Computed values

formula & space group & case & method & result \\
\hline
monoclinic Tl$_2$HSBr(100) slab & P2$_1$/m, #11 & film 6.0 angstroms in thickness & PBEsol & CBM depth below vacuum 2.72 eV \\
tetragonal LaNiRuGe$_2$(100) slab & I$\bar{4}$m2, #119 & film 10.2 angstroms in thickness & SOGGA & E$_{vac}$ − E$_F$ 3.65 eV \\